Simulation summary

Al<sub>7</sub>BN<sub>8</sub> (Cm, #8) was studied in G0W0 with the Bethe-Salpeter equation (from r²SCAN), where its calculated optical gap E<sub>opt</sub> from G_0W_0 plus the Bethe-Salpeter equation equals 5.56 eV and its calculated binding energy of the exciton associated with the optical gap equals 0.27 eV.
Within r²SCAN+DMFT at 600 K with a fixed double counting, paramagnetic, L10 PdFe (P4/mmm, #123) (double counting: fixed, kelvin: 600) is found to have a DMFT spectral gap in the paramagnetic state of 0.0 eV, a largest long-lived local moment along one axis in paramagnetic DMFT of 2.71 Bohr magnetons and a max. local √⟨m_z²⟩ (DMFT) of 2.88 Bohr magnetons.
Within HSE, Sr5Ta4O15 (P-3m1) is found to have a formation energy of -3.12 eV/atom.
InTlSe<sub>2</sub> (R-3m, #166) was studied in r²SCAN+rVV10, where its modulus of elasticity in shear equals 23 GPa and its tensile modulus equals 59 GPa.
Within r²SCAN+rVV10, TaS<sub>3</sub> (C2/m, #12) is found to have a calculated band gap of 0.00 eV. In experiments on TaS3 (orthorhombic, C2221), the band gap is 0.14 eV (Peierls gap 2Δ of the charge-density-wave state).
Within r²SCAN, the (10-17) surface of Co10Ge3O16 (R-3m) (remark: may be polar) is found to have a surface energy γ of 1.29 J m⁻².
As<sub>2</sub>Se<sub>5</sub> (P2<sub>1</sub>/c, #14) was studied in HSE, where its calculated lowest direct bandgap equals 2.27 eV.
Within a learned potential, quasi-harmonic to first order, on a structure that the potential relaxed and DFT didn't, Ti3Sn (Pm-3m) is found to have a MLIP-predicted CLTE at room temperature, averaged over the three axes of 9.4 ppm/K, a mean α<sub>L</sub> (ML potential, 300–1000 K) of 9.8 ppm/K, a thermodynamic Grüneisen parameter at room temperature computed with a machine-learned interatomic potential of 1.48, a thermal pressure coefficient at room temperature from a machine-learning potential of 3.21 MPa/K, a linear thermal expansion coefficient along the a axis at room temperature from a machine-learning potential of 9.4 ppm/K and a b-axis CTE at room temperature (ML potential) of 9.4 ppm/K.